ordered InAs$_{0.25}$Sb$_{0.75}$ (P-4m2) | SCAN0 | theoretical lowest direct band-gap energy E$_{dir}$ 0.822 eV